Computed values

Compound, Space group, Case, Method, Remark, Energy released on relaxing charge state 0 from the equilibrium geometry of charge state -1 to its own [eV], Mean number of phonons emitted (Huang–Rhys factor) on relaxing in charge state 0 from the charge -1 geometry, "1D effective phonon energy ħΩ, charge 0, 0/-1 CCD [meV]", Energy released on relaxing charge state -1 from the equilibrium geometry of charge state 0 to its own [eV], Mean number of phonons emitted (Huang–Rhys factor) on relaxing in charge state -1 from the charge 0 geometry, "1D effective phonon energy ħΩ, charge -1, 0/-1 CCD [meV]"
diamond cubic Si, Fd-3m, "Au on Si's site next to Sb on Si's site, net spin 2 μB at charge 0 and 1 μB at charge -1", hybrid DFT (HSE06), the spin is unsure; such values missed their lab check, 0.17, 12, 13, 0.15, 12, 13